DFT results

We ran PBE0-D3(BJ)//ωB97X-D3(BJ) on the gas-phase dissociation InMe2(NEt2) → InMe(NEt2) + CH3 (remark: not checked against measurements) and found that its bond strength (BDE, 0 K) is 2.61 eV.
We ran ωB97M-V//ωB97X-D3(BJ) on the gas-phase dissociation BH2(NMe3) → BH(NMe3) + H (remark: not checked against measurements; a ground state's spin is unsure) and found that its bond strength (BDE, 0 K) is 4.06 eV.
When cleavage of the PF2–F bond in gas-phase PF3 is calculated with CCSD(T)//ωB97X-D3(BJ) (remark: not checked against measurements), the bond strength (BDE, 0 K) is 5.65 eV.
We ran PBE0-D3(BJ)//ωB97X-D3(BJ) on the gas-phase dissociation AlCpH → AlH + Cp (remark: not checked against measurements) and found that its bond strength (BDE, 0 K) is 2.29 eV.
When the gas-phase dissociation Al(iPr)Cl → AlCl + iPr is calculated with PBE0-D3(BJ)//ωB97X-D3(BJ) (remark: not checked against measurements), the bond strength (BDE, 0 K) is 1.12 eV.
When the gas-phase dissociation SO2 → SO + O is calculated with r²SCAN-D4//ωB97X-D3(BJ) (remark: not checked against measurements), the bond strength (BDE, 0 K) is 5.42 eV.
When the gas-phase dissociation InCl(OtBu) → In(OtBu) + Cl is calculated with r²SCAN-D4//ωB97X-D3(BJ) (remark: not checked against measurements), the bond strength (BDE, 0 K) is 2.28 eV.
We ran B2GP-PLYP-D3(BJ)//ωB97X-D3(BJ) on cleavage of the IrO2–H bond in gas-phase IrO2H (remark: not checked against measurements) and found that its bond strength (BDE, 0 K) is 3.48 eV.
When the loss of OH from RuO(OH)2 to give RuO(OH) in the gas phase is calculated with r²SCAN-D4//ωB97X-D3(BJ) (remark: not checked against measurements; a ground state's spin is unsure), the bond strength (BDE, 0 K) is 3.80 eV.
We ran ωB97M-V//ωB97X-D3(BJ) on the gas-phase dissociation CHF2CH2 → CH2=CF2 + H (parent molecule: 2,2-difluoroethyl radical) (remark: not checked against measurements) and found that its bond strength (BDE, 0 K) is 1.48 eV.
We ran PBE0-D3(BJ)//ωB97X-D3(BJ) on the gas-phase dissociation Se(SiMe3)Cl → SeCl + SiMe3 (remark: not checked against measurements) and found that its bond strength (BDE, 0 K) is 3.30 eV.
We ran PBE0-D3(BJ)//ωB97X-D3(BJ) on the gas-phase dissociation MgBr → Mg + Br (remark: not checked against measurements) and found that its bond strength (BDE, 0 K) is 2.73 eV.
We ran r²SCAN-D4//ωB97X-D3(BJ) on the gas-phase dissociation TiCl(OMe) → TiCl + OCH3 (remark: not checked against measurements) and found that its bond strength (BDE, 0 K) is 4.68 eV.
We ran B2GP-PLYP-D3(BJ)//ωB97X-D3(BJ) on the loss of NH3 from InH3(NH3) to give InH3 in the gas phase (remark: not checked against measurements) and found that its bond strength (BDE, 0 K) is 0.72 eV.
When the gas-phase dissociation IrMeF3 → IrMeF2 + F is calculated with PBE0-D3(BJ)//ωB97X-D3(BJ) (remark: not checked against measurements; a ground state's spin is unsure), the bond strength (BDE, 0 K) is 2.77 eV.
When the gas-phase monomerization of [LiF]2 is calculated with CCSD(T)//ωB97X-D3(BJ) (remark: not checked against measurements), the bond strength (BDE, 0 K) is 2.61 eV.
We ran PBE0-D3(BJ)//ωB97X-D3(BJ) on the loss of OH from HCOOH to give HCO in the gas phase (parent molecule: formic acid) (remark: not checked against measurements) and found that its bond strength (BDE, 0 K) is 4.63 eV.
When the gas-phase dissociation MoPhCl5 → MoPhCl4 + Cl is calculated with PBE0-D3(BJ)//ωB97X-D3(BJ) (remark: not checked against measurements), the bond strength (BDE, 0 K) is 1.16 eV.
We ran ωB97M-V//ωB97X-D3(BJ) on the gas-phase dissociation TaF5(NMe3) → TaF4(NMe3) + F (remark: not checked against measurements) and found that its bond strength (BDE, 0 K) is 6.22 eV.
We ran CCSD(T)//ωB97X-D3(BJ) on the loss of CO from GaF3(CO) to give GaF3 in the gas phase (remark: not checked against measurements) and found that its bond strength (BDE, 0 K) is 0.50 eV.
When the gas-phase dissociation RhCp(NH3) → Rh(NH3) + Cp is calculated with PBE0-D3(BJ)//ωB97X-D3(BJ) (remark: not checked against measurements), the bond strength (BDE, 0 K) is 3.36 eV.
When the gas-phase dissociation B(iPr)Cl2 → B(iPr)Cl + Cl is calculated with PBE0-D3(BJ)//ωB97X-D3(BJ) (remark: not checked against measurements), the bond strength (BDE, 0 K) is 5.14 eV.
When the gas-phase dissociation ZrF(NMe2)2 → ZrF(NMe2) + NMe2 is calculated with r²SCAN-D4//ωB97X-D3(BJ) (remark: not checked against measurements; a ground state's spin is unsure), the bond strength (BDE, 0 K) is 3.86 eV.
We ran r²SCAN-D4//ωB97X-D3(BJ) on the loss of OH from BCl(OH) to give BCl in the gas phase (remark: not checked against measurements) and found that its bond strength (BDE, 0 K) is 4.92 eV.
We ran CCSD(T)//ωB97X-D3(BJ) on the gas-phase dissociation BCl2(NMe2) → BCl2 + NMe2 (remark: not checked against measurements) and found that its bond strength (BDE, 0 K) is 5.40 eV.
When the loss of SH from SeCl(SH) to give SeCl in the gas phase is calculated with ωB97M-V//ωB97X-D3(BJ) (remark: not checked against measurements), the bond strength (BDE, 0 K) is 2.35 eV.
We ran PBE0-D3(BJ)//ωB97X-D3(BJ) on cleavage of the SnH2Cl–Cl bond in gas-phase SnH2Cl2 (remark: not checked against measurements) and found that its bond strength (BDE, 0 K) is 3.85 eV.
We ran ωB97M-V//ωB97X-D3(BJ) on the gas-phase dissociation Ti(vinyl)Cl3 → Ti(vinyl)Cl2 + Cl (remark: not checked against measurements) and found that its bond strength (BDE, 0 K) is 3.81 eV.
When the gas-phase dissociation YCl2(SMe) → YCl(SMe) + Cl is calculated with ωB97M-V//ωB97X-D3(BJ) (remark: not checked against measurements), the bond strength (BDE, 0 K) is 5.44 eV.
We ran r²SCAN-D4//ωB97X-D3(BJ) on the gas-phase dissociation 4-CF3C6H4NH2 → C7H6F2N (SMILES Nc1ccc([C](F)F)cc1) + F (parent molecule: 4-(trifluoromethyl)aniline) (remark: not checked against measurements) and found that its bond strength (BDE, 0 K) is 4.91 eV.
When the gas-phase dissociation Ir(acac)(C2H4) → Ir(acac) + C2H4 (acac: acetylacetonato) is calculated with B2GP-PLYP-D3(BJ)//ωB97X-D3(BJ) (remark: not checked against measurements), the bond strength (BDE, 0 K) is 2.58 eV.
When the gas-phase dissociation Hf(NMe2)2(OEt) → Hf(NMe2)(OEt) + NMe2 is calculated with PBE0-D3(BJ)//ωB97X-D3(BJ) (remark: not checked against measurements), the bond strength (BDE, 0 K) is 3.75 eV.